RPBE ΔSCF on r2SCAN+rVV10 geometries gives a surface Ru atom (bonded to 9 Ru, and to N of the adsorbate; 0.2 Å above the adsorbate-free surface's top heavy atom) beside intact adsorbed Hf(NEt2)4 on clean Ru(0001) surface (adsorbed at an areal density of 0.63/nm²) (remark: its lab check passed, but had no case like this) a Ru 3d5/2 core-level binding energy relative to EF (calibrated against one experimental peak) of 279.77 eV and a Ru 3d5/2 relative binding energy (substrate line set to zero) of -0.23 eV.